First-principles data

gaseous RhHClF(CO)2; ωB97X-D3(BJ); net dipole moment: 6.15 D